Computed values

formula  system  functional  remark  scissile Cl–Cl bond length in the transition-state geometry [angstrom]
Cl-terminated Si0.5Ge0.5(100)-(2×1) with one Cl per dimer atom  etch step Cl2(g) → Cl (held as an anion, near the surface but with no covalent bond to it) + Cl (on a further Ge and a further Si), with the surface's Ge-Si parted (the first reaction of Cl2 near the Si-Ge back bond of (*Ge)2(*GeCl)SiCl), near the site: one Ge that starts bonded to Si at 2.38, Ge at 2.44, Ge at 2.44 and Ge at 2.45 Å, 1.22 nm² cell  r²SCAN+rVV10  one random arrangement of the alloy  2.10